Co$_{2}$InAg$_{3}$Ru$_{4}$ (Amm2), at the lattice parameters of Co$_{2}$InAg$_{3}$Cu$_{4}$ by r²SCAN+rVV10 => magnetic moment 0.88 Bohr magnetons per atom